DFT results

HfO$_2$ (polar orthorhombic, No. 29) doped with Si and Sn on 6.25% and 6.25% of the cation sites respectively, stress-free, one quasi-random Hf28Si2Sn2O64 cell / PBEsol (remark: not checked against measurements; the polar phase is strongly distorted) / computed VBM–CBM gap (counting any defect levels) 3.93 eV
antipolar orthorhombic (Pbca) ZrO2 with Lu on 6.25% of the cation sites and compensating vacancies on 1.56% of the O sites, clamped to the polar phase's (111) plane at 0% biaxial strain, in its own lowest orientation, one quasi-random Zr30Lu2O63 cell / r2SCAN+rVV10 (remark: not checked against measurements) / computed VBM–CBM gap (counting any defect levels) 3.80 eV
bilayer ZnCl$_2$ in the CdI$_2$ structure, parallel, AbC BcA stacked, sites lettered from the bottom, anions in capitals / HSE06 on r2SCAN+rVV10 geometries (remark: not checked against measurements) / computed VBM–CBM gap 6.03 eV
polar orthorhombic (Pca21) Hf0.5Zr0.5O2 with La on 12.5% of the cation sites and Mo on 6.25% of the cation sites, stress-free, one quasi-random Hf13Zr13La4Mo2O64 cell, lowest unconstrained path found for polarization reversal in 32 formula units / HSE06 on r2SCAN+rVV10 geometries / computed VBM–CBM gap (at the transition state) 3.21 eV
As-substituted zinc blende Al$_{0.75}$Sc$_{0.25}$N (8.33% of anion sites), stress-free, one quasi-random Al36Sc12N44As4 cell / HSE06 on r2SCAN+rVV10 geometries (remark: this method missed its lab check) / computed VBM–CBM gap (counting any defect levels) 2.46 eV
Al:ZrO$_2$ in the antipolar Pbca phase, 12.5 cation% Al, with compensating V_O on 3.12% of O sites, clamped to the polar phase's (111) plane at -2% biaxial strain, in its own lowest orientation, one quasi-random Zr28Al4O62 cell / LDA (remark: not checked against measurements) / computed VBM–CBM gap (counting any defect levels) 3.71 eV
tetragonal P42/nmc ZrO$_2$ co-doped with V on 12.5% of cation sites and N on 6.25% of anion sites, stress-free, one quasi-random Zr28V4O60N4 cell / HSE06 on r2SCAN+rVV10 geometries (remark: not checked against measurements; the tetragonal cell is distorted, and is tetragonal only on average) / computed VBM–CBM gap (counting any defect levels) 3.61 eV
AbC AbC stacking configuration of the parallel MgCl$_2$-on-ZrS$_2$ bilayer, sites lettered from the bottom, anions in capitals, strained to a common lattice / r2SCAN+rVV10 (remark: not checked against measurements) / computed VBM–CBM gap 1.45 eV
planar-constrained hexagonal h-AlN with 4.17% of the cations replaced by Ga and 4.17% by La, stress-free, one quasi-random Al44Ga2La2N48 cell / r2SCAN+rVV10 (remark: the same calculation in HSE06 missed its lab check) / computed VBM–CBM gap (counting any defect levels) 3.14 eV
P21/c Hf$_{0.5}$Zr$_{0.5}$O$_2$, clamped to the polar phase's (011) plane at -2% biaxial strain, in its own lowest orientation, one quasi-random Hf16Zr16O64 cell / r2SCAN+rVV10 (remark: not checked against measurements) / computed VBM–CBM gap 4.52 eV
rutile-structured TiO$_2$ with Ti-site co-substitution of 2 Zn and 4 Sb per 12-f.u. supercell, lowest arrangement found, stress-free, space group Cmmm / HSE06 on r2SCAN+rVV10 geometries (remark: not checked against measurements) / computed VBM–CBM gap 3.34 eV
a bilayer of BiTeBr (Te-Bi-Br from the bottom) in AbC BcA stacking, sites lettered from the bottom, anions in capitals / HSE06 on r2SCAN+rVV10 geometries (remark: not checked against measurements) / computed VBM–CBM gap 1.46 eV
NbOI$_2$-structured monolayer TaOBr$_2$, relaxed from a polar start / PBEsol with spin-orbit coupling (remark: not checked against measurements; it has no polar well) / computed VBM–CBM gap 0.84 eV
AbC BcA stacking configuration of parallel bilayer MgCl$_2$, sites lettered from the bottom, anions in capitals / rev-vdW-DF2 with spin-orbit coupling (remark: not checked against measurements) / computed VBM–CBM gap 5.75 eV
La-doped polar orthorhombic Hf$_{0.75}$Zr$_{0.25}$O$_2$ (Pca2₁) with La on 12.5% of cation sites and charge-compensating vacancies on 3.12% of O sites, stress-free, one quasi-random Hf21Zr7La4O62 cell, lowest unconstrained path found for polarization reversal in 32 formula units / HSE06 on r2SCAN+rVV10 geometries / computed VBM–CBM gap (at the transition state) 5.24 eV
HfO$_2$ (polar orthorhombic, No. 29) doped with Sr and Nb on 6.25% and 12.5% of the cation sites respectively, stress-free, one quasi-random Hf26Nb4Sr2O64 cell / HSE06 on r2SCAN+rVV10 geometries (remark: not checked against measurements) / computed VBM–CBM gap (counting any defect levels) 4.50 eV